Calculated properties

Q: What does GGA-PBEsol give for diffusion of the pair of substitutional S and a vacancy on Al sites along the Σ3 (111)[1-10] symmetric tilt grain boundary in CsCl-type IrAl (remark: not checked against measurements)?
A: The migration barrier in the easiest direction minus the bulk's, plus the segregation energy is -0.68 eV.

Q: What does PBEsol on HSE06 geometries give for the complex formed by a Zn-on-Ga substitution and a missing Ga atom (Zn_{Ga}–v_{Ga}) in wurtzite gallium(III) nitride (q = -1, S = 3/2, approximately C1 symmetry)?
A: The N↑ − N↓ summed over all Ga atoms is 0.02 electrons, the N↑ − N↓ summed over all N atoms is 2.96 electrons and the N↑ − N↓ summed over all Zn atoms is 0.02 electrons.

Q: What does ωB97M-V/C-PCM//B3LYP-D4 with no outer waters give for the aqueous equilibrium [WO4]²⁻ + C6H6O ⇌ [WO3(C6H5O)(OH)]²⁻ (ligand, in any protonation state: phenolate) (remark: not checked against measurements, and ωB97M-V/SMD's mean absolute error on binding constants is 9.3 log units)?
A: The common logarithm of the reaction equilibrium constant at 25 °C is -3.9.

Q: What does r²SCAN on r²SCAN+rVV10 geometries give for a surface Ir atom (bonded to 9 Ir, and to Br of the adsorbate; 1.2 Å below the adsorbate-free surface's top heavy atom) beside adsorbed atomic Br on Ir(111), with a quarter layer of O in fcc hollows (2×2) (coverage 0.98 per nm²)?
A: The ground-state q_Bader(Ir) is 0.06 e and the Bader charge on Ir in the core-hole state, including the charge of the hole is -0.11 e.

Q: What does r²SCAN+rVV10 give for a free-standing (011) film of 8 cation layers cut from polar orthorhombic (Pca21) HfO2 (polar axis c, bare) (remark: not checked against measurements; it may have no barrier to the lower form; only metastable)?
A: The layer-averaged cation Bader charge (cation layer 1, numbered from the positive face of the polarisation) is 2.57 e, the layer-averaged cation Bader charge (cation layer 2, numbered from the positive face of the polarisation) is 2.65 e, the layer-averaged cation Bader charge (cation layer 3, numbered from the positive face of the polarisation) is 2.65 e, the layer-averaged cation Bader charge (cation layer 4, numbered from the positive face of the polarisation) is 2.65 e, the layer-averaged cation Bader charge (cation layer 5, numbered from the positive face of the polarisation) is 2.65 e and the layer-averaged cation Bader charge (cation layer 6, numbered from the positive face of the polarisation) is 2.66 e.

Q: What does rev-vdW-DF2//r²SCAN+rVV10 give for the reaction O-H* + TiCl4 → O-TiCl3* + HCl (first ligand exchange) on hydroxylated m-ZrO2(-111) (2.3 terminal OH, 2.3 bridging OH and 2.3 H2O nm⁻²) (A_cell = 1.33 nm²) (remark: not checked against measurements; other bonds change too)?
A: The ΔE from infinitely separated reactants to infinitely separated products is -1.05 eV, the net energy change for adsorption plus surface reaction, starting from separated reactants and excluding product desorption is -1.49 eV and the desorption energy E_des of the gaseous product is 0.45 eV.

Q: What does rev-vdW-DF2 give for SiH3N(CH3)2* → SiH2N(CH3)2* + H* on Si-terminated CoSi2(111) with 4.0 Cp nm⁻² preadsorbed (slab cell with a surface area of 1.49 nm²) (remark: this method missed its lab check on clean surfaces' barriers; an adsorbed state may be short-lived; the layer has a lower arrangement that the search missed; the saddle has no imaginary mode on a rigid slab; the layer rearranges into a higher form than its reference, and a lower one may exist)?
A: The activation barrier relative to the adsorbed reactant is 1.18 eV.

Task: estimate the LAK on r²SCAN geometries result for a Zn atom (bonded to 5 O; to 4 O without the defect; 3.15 Å from the defect) at an O vacancy (charge +2; the missing O was bonded to 1 In and 3 Zn; nearest metals Zn at 2.0 Å, Zn at 2.1 Å, Zn at 2.5 Å, In at 2.8 Å and In at 2.9 Å) in amorphous indium-zinc oxide (1:2 In:Zn) (remark: such values missed their lab check; a learned potential made the glass; includes a lasting rearrangement of the glass).
Answer: ⁶⁷Zn NQCC (C_Q) 14.9 MHz

Q: What does HSE06 on r²SCAN+rVV10 geometries give for Zn/O co-substituted wurtzite Al0.67Sc0.33N (8.33% of cation sites Zn, 8.33% of anion sites O) (no applied stress, one quasirandom Al28Sc16Zn4N44O4 supercell, lowest-energy route found for polarity inversion of 48 f.u., path unconstrained)?
A: The calculated band gap (at the transition state) is 3.4 eV.

Task: estimate the RPBE result for O at the Σ5 (210)[001] symmetric tilt grain boundary in fcc Al (one solute atom per 0.89 nm²) (remark: only its sign in r2SCAN was checked against measurements).
Answer: Rice-Wang ΔW_sep per solute, no solute migration to a better surface site after cleavage (< 0 embrittling) -0.40 eV

Task: estimate the harmonic transition-state theory on r²SCAN+rVV10//rev-vdW-DF2 result for H transfer to the surface (N(CH3)2* → CH3NCH2* + H*) on the Al-terminated Al3Ti(110) slab with a preadsorbed C layer of 11.4 atoms nm⁻² (slab cell with a surface area of 1.4 nm²) (remark: the same calculation in rev-vdW-DF2 missed its lab check on clean surfaces' barriers; the surface itself rearranges; the barrier may be too high, as the path starts above the reactants' lowest state; may include a further rebuilding of the surface).
Answer: log10 of the site-normalized backward rate constant in s⁻¹ at unit coverages, 300 °C 5.0

Task: estimate the PBEsol on HSE06 geometries result for a S-on-O substitution (S_{O}) in monoclinic gallia (charge +3, spin 1/2, on the O site with 3 Ga at a mean 1.91 Å, about C1 symmetry, nucleus: Ga with 5 O at 1.88 to 2.03 Å, 2.92 Å from the atom with the most spin) (remark: this charge is never the stable one; the isotropic part lacks core polarization).
Answer: gallium-69 contact hyperfine constant -12.5 MHz and dipolar hyperfine coupling T(⁶⁹Ga) (A∥ = A_iso + 2T) 1.19 MHz

Task: estimate the HSE06 hybrid DFT result for interstitial O near the interface of Al2O3 on Al0.25Ga0.75N(0001) (4.8 Å into the Al0.25Ga0.75N from interface 1, the Ga face, (0001), of Al0.25Ga0.75N against Al2O3, bonded to 2 Al + 2 Ga at charge +2, bonded to 3 Al at charge -2) (remark: one site in one model; shallow levels aren't counted; includes a wider rearrangement of the stack; the defect moves or rebonds away from this site).
Answer: stable charge state at the VBM of Al0.25Ga0.75N 2 e and favored charge state under n-type-limit conditions, EF = EC of Al0.25Ga0.75N -2 e

Task: estimate the DD-PBE0 on HSE06 geometries result for the complex formed by a Hf-on-Al substitution and an O-on-N substitution (Hf_{Al}–O_{N}) in wurtzite aluminium nitride (P6_3mc) (charge +1, spin 1/2, about C1 symmetry, nucleus: Hf with 3 N at 1.99 to 2.10 Å and 1 O at 2.13 Å, part of the defect and with the most spin).
Answer: Voronoi spin population of the atom 0.344 electrons

Task: estimate the RPBE//rev-vdW-DF2 result for Rh(chd) adsorbed on Rh(100) (chd: 1,3-cyclohexadiene) (remark: the same calculation in rev-vdW-DF2 missed its lab check).
Answer: formation energy relative to Rh(s), CH4(g) and H2(g) 6.91 eV

Task: estimate the r2SCAN meta-GGA result for interstitial Al in amorphous Si4O5N2 (defect charge 0, ensemble average over cells) (remark: a learned potential made the glass; charge or spin leaves the guest in some cells).
Answer: strain energy of the amorphous host at the migration saddle point 4.55 eV

Task: estimate the DLPNO-CCSD(T)/CBS//B3LYP-D4 plus ωB97M-V/SMD solvation result for the aqueous-phase reaction between SiF3(CH2F) and H2O forming CH3F and SiF3(OH) (1 M undissociated species in pure water, implicit solvent only) (remark: checked against only a few measurements).
Answer: ΔG of reaction (25 °C) -125.6 kJ/mol

Task: estimate the rev-vdW-DF2 result for a WSSe/WSSe bilayer whose lower layer has its Se side up and upper layer its Se side down (S-W-Se then Se-W-S from the bottom), sliding from AbA BcB to AbA CaC (ε_biaxial = +4%, registry given bottom first, anions in caps) (remark: not checked against measurements).
Answer: lattice constant (fixed at the monolayer value under this strain) 3.363 Å, change in the electrostatic potential jump, upper minus lower vacuum 111.1 mV, 2D ferroelectric polarization (half the magnitude of the out-of-plane dipole change per area on switching) 0.492 pC/m, 2D elastic stiffness constant C11 of the monolayer 101.8 N/m and 2D elastic stiffness constant C12 of the monolayer 20.6 N/m

Q: What does ωB97X-D3(BJ) give for the reactant complex of the gas-phase insertion MoOCl3 + SiF2 → MoO(SiClF2)Cl2 (doublet)?
A: The r(Mo–Cl) of the scissile bond is 2.39 Å, the MBO(Mo–Cl) for the bond broken during the reaction is 0.71, the Mo–Si distance (bond formed in the reaction) is 3.29 Å, the Mo-Si MBO (bond formed on reaction) is 0.05, the Si–Cl distance (bond formed in the reaction) is 2.48 Å and the Si-Cl MBO (bond formed on reaction) is 0.49.

Q: What does r²SCAN-D4//ωB97X-D3(BJ) give for the gas-phase protolysis Ta((CH3)3CN)(N(CH3)2)3 + HCOOH → Ta((CH3)3CN)(N(CH3)2)2(HCOO) + HN(CH3)2 (remark: the same calculation in ωB97M-V missed its lab check on transition metals' reaction enthalpies)?
A: The enthalpy of reaction at 298 K is -84.5 kJ/mol.

Task: estimate the r²SCAN+rVV10 result for Mg_4/hydroxylated α-Al2O3(0001) with 15.3 μ-OH per nm² (most stable structure that is 3D or stands on the surface) (remark: may include a change of the surface itself).
Answer: minimum Mg-Mg interatomic distance in the cluster 2.88 Å, d_min to surface O 2.08 Å, total Bader charge of the cluster 0.34 e, sum of the Hirshfeld spin moments of the cluster atoms 0.0 Bohr magnetons and cluster/support interaction energy with the isolated cluster kept at its adsorbed geometry (positive for attraction) 2.06 eV

Task: estimate the r2SCAN meta-GGA result for a Zn atom (bonded to 4 O; 3.77 Å from the defect) at an O vacancy holding two H (charge +2; as one H on metal and a hydroxyl; the missing O was bonded to 4 Zn; nearest metals Zn at 1.9 Å, Zn at 1.9 Å, Zn at 2.3 Å, Zn at 2.9 Å and Zn at 3.1 Å) in amorphous gallium-zinc oxide (1:5 Ga:Zn) (remark: such values missed their lab check; a learned potential made the glass; the sign means little, as η is near 1).
Answer: ⁶⁷Zn NQCC (C_Q) 18.2 MHz and ηQ 0.94

Task: estimate the r²SCAN+rVV10 result for the etch step (*Si)(*SiH)SiI2 + HI(g) → (*Si)SiI3 + *SiH2 (HI breaking the Si-Si chain bond; once the site has reacted with 1 HI) on Si(110):H (1 H per top Si) (A_cell = 1.25 nm²) (remark: other bonds change too).
Answer: ΔZPE of reaction, from isolated reactants to product 0.09 eV

Task: estimate the GGA-PBEsol result for rs-GaN with 8.33 cation% Mg and 4.17 cation% Ta (cell and ions relaxed to zero stress, single Ga42Mg4Ta2N48 SQS cell) (remark: not checked against measurements).
Answer: cell parameter a 4.245 Å